Simulation summary

## Zr₂SeS (space group #40)
TM results
remark: doubtful: it includes the strain energy of another functional's geometry
energy relative to the Imma order: -7.045 meV/atom